Simulation summary

At the r2SCAN with semicore states level, an In atom (bonded to 5 O at 2.04 to 2.22 Å) in low-density amorphous InGaZnO₄ (4.75 g/cm³) (quenched sample no. 5, free of defects) (remark: such values missed their lab check, which had only other elements; a learned potential made the glass) shows a ¹¹⁵In C_Q of 152 MHz.
According to HSE06 on r2SCAN geometries, an In atom (bonded to 6 O and 1 H; to 6 O without the defect; 2.00 Å from the defect) at interstitial H (charge -1; as H on metal; nearest metals In at 1.8 Å, In at 2.0 Å, Ga at 2.8 Å, In at 3.0 Å and Ga at 3.1 Å) in a-InGaO (In:Ga = 3:1) (remark: such values missed their lab check, which had only other elements; a learned potential made the glass; usually not the lowest form at this charge) has a ¹¹⁵In C_Q of -262 MHz.